Computed values

FeSi2 in Cmce, Be substituting for Si (site 2 of 2), 1 in 16
functional: DFT-PBEsol
ΔE_sub: 1.48 eV

Zn4S3Te in Cm, monoclinic, Cl_S defect (site 5 of 6), 1 in every 12 substituted
functional: DFT-r2SCAN
ΔE_sub: 1.71 eV

ZnIn6GeN8 in Pm, monoclinic, Al_In defect (site 6 of 6), 1 in every 12 substituted
functional: r2SCAN+D3(BJ)-ATM
ΔE_sub: -2.81 eV

Ag2ZnSiO4 in Pc, Cd substituting for Zn, 1 in 4
functional: DFT-PBEsol
ΔE_sub: 0.98 eV